Simulation summary

| crystal | symmetry | system | theory | result |
|---|---|---|---|---|
| SnGeSTe | Pm, no. 6 | uniaxially strained by -3% along [010] | r2SCAN+rVV10 | longest distance from Te to its first shell of neighbours 2.897 Å; mean transverse strain 1.306 % |
| BeMg₂SeTe₂ | Imm2, no. 44 | under biaxial strain of +2.4% in the (010) plane | HSE06 | longest distance from Te to its first shell of neighbours 2.443 Å; strain normal to the (010) plane -1.586 % |
| SnTeS₄ | P1̄, no. 2 | under biaxial strain of +1% in the (100) plane | r2SCAN+D3(BJ) | longest distance from Te to its first shell of neighbours 2.853 Å; strain normal to the (100) plane -0.657 % |
| Sn4S3Te | Cmmm | - | r2SCAN | longest distance from Te to its first shell of neighbours 3.084 Å |